Q: What does r²SCAN+rVV10 give for SiH3(NMe2) adsorbed on α-cristobalite SiO2(101) with 4.9 Si-CH3 per nm² (molecular adsorption, coverage 0.61 nm⁻²)?
A: The net Bader charge of the adsorbate is 0.01 e and the E_vac(after adsorption) − E_vac(before adsorption) is 0.10 eV.

Q: What does r²SCAN+rVV10 give for Mo(CO)₆(ads) on a-InGaZnO₄, OH site density 6.9 /nm² (molecular adsorption, coverage 0.86 nm⁻²) (remark: one small patch, and a learned potential made the glass; the surface is metastable, as it has a lower form)?
A: The net Bader charge of the adsorbate is -0.03 e and the E_vac(after adsorption) − E_vac(before adsorption) is 0.19 eV.

Q: What does r²SCAN+rVV10 give for Si(nPr)Cl3 adsorbed on bare Ru(0001) (molecular adsorption, coverage 0.99 nm⁻²) (remark: at best metastable, as a reacted form is lower in r2SCAN+rVV10)?
A: The net Bader charge of the adsorbate is -0.05 e and the work function change upon adsorption is -1.04 eV.

Q: What does r²SCAN+rVV10 give for CF₄ on clean Mo(110) (molecular adsorption, coverage 0.89 nm⁻²)?
A: The net Bader charge of the adsorbate is -0.06 e and the work function change upon adsorption is -0.16 eV.

Q: What does rev-vdW-DF2 give for MoF6 adsorbed on Si-terminated tetragonal MoSi2(112) precovered with 7.3 H per nm² (1.24 nm² cell) (remark: the surface itself rearranges; the layer rearranges into a higher form than its reference, and a lower one may exist; a ligand has nearly left the adsorbed molecule)?
A: The net Bader charge of the adsorbate is -1.61 e, the adsorption-induced work function change is 0.73 eV and the largest harmonic frequency of the adsorbed species is 687 cm⁻¹.

Task: estimate the rev-vdW-DF2 result for CH adsorbed on Si-precovered Rh(111) with 15.9 Si atoms per nm² (surface cell area 1.01 nm²).
Answer: net Bader charge of the adsorbate -1.77 e, adsorption-induced work function change -0.26 eV and largest harmonic frequency of the adsorbed species 3041 cm⁻¹

Task: estimate the r²SCAN+rVV10 result for Hf(OiPr)4 adsorbed on W(110), with half a layer of O in threefold hollows (2×1) (molecular adsorption, coverage 0.59 nm⁻²).
Answer: net Bader charge of the adsorbate 0.13 e and work function change upon adsorption -0.91 eV

Task: estimate the r²SCAN+rVV10 result for Zr(NEtMe)4 adsorbed on bare monoclinic ZrO2(-111) (coverage 0.75 per nm², intact).
Answer: net Bader charge of the adsorbate 0.09 e and E_vac(after adsorption) − E_vac(before adsorption) -0.63 eV

Q: What does rev-vdW-DF2 give for CH₃CCHCCH₂ adsorbed on the Ni/Si termination of NiSi(111)?
A: The net Bader charge of the adsorbate is -2.06 e, the work function change upon adsorption at one adsorbate per 1.16 nm² is -0.63 eV and the largest harmonic frequency of the adsorbed species is 2982 cm⁻¹.

Q: What does rev-vdW-DF2 give for Cu(P(CH3)3) adsorbed on Al-terminated θ-CuAl2(001) precovered with 10.9 Al per nm² (surface cell area 1.46 nm²)?
A: The net Bader charge of the adsorbate is -0.84 e, the adsorption-induced work function change is -0.59 eV and the largest harmonic frequency of the adsorbed species is 3021 cm⁻¹.

Task: estimate the rev-vdW-DF2 result for CH₂CHN adsorbed on the Al/Ni termination of NiAl(110).
Answer: net Bader charge of the adsorbate -1.52 e, work function change upon adsorption at one adsorbate per 0.94 nm² -0.34 eV and largest harmonic frequency of the adsorbed species 3013 cm⁻¹

Task: estimate the rev-vdW-DF2 result for CH₂NCH₂(ads) on PtSi(011) (b < a < c setting) with outermost Si layer.
Answer: net Bader charge of the adsorbate -0.79 e, work function change upon adsorption at one adsorbate per 1.58 nm² -0.83 eV and largest harmonic frequency of the adsorbed species 3136 cm⁻¹

Task: estimate the r²SCAN+rVV10 result for AlMe3 adsorbed on bare wurtzite ZnO(10-10) (coverage 0.75 per nm², intact) (remark: at best metastable, as a reacted form is lower in r2SCAN+rVV10).
Answer: net Bader charge of the adsorbate 0.26 e and E_vac(after adsorption) − E_vac(before adsorption) 0.08 eV

Task: estimate the rev-vdW-DF2 result for CH₃CO adsorbed on the Al/Rh termination of RhAl(110).
Answer: net Bader charge of the adsorbate -0.55 e, work function change upon adsorption at one adsorbate per 1.01 nm² -0.36 eV and largest harmonic frequency of the adsorbed species 3027 cm⁻¹

Q: What does r²SCAN+rVV10 give for tBuNH2 adsorbed on Si0.5Ge0.5(100)-(2×1), with one H on each dimer atom (molecular adsorption, coverage 0.82 nm⁻²) (remark: one random arrangement of the alloy)?
A: The net Bader charge of the adsorbate is -0.01 e and the E_vac(after adsorption) − E_vac(before adsorption) is -0.21 eV.

Task: estimate the r²SCAN+rVV10 result for NH₂/β-Si₃N₄(0001) with 6.0 OH and 6.0 NH per nm² (molecular adsorption, coverage 0.67 nm⁻²) (remark: the surface is metastable, as it has a lower form).
Answer: net Bader charge of the adsorbate 0.02 e, E_vac(after adsorption) − E_vac(before adsorption) -0.36 eV and absolute value of the Hirshfeld magnetic moment on the adsorbate 0.93 Bohr magnetons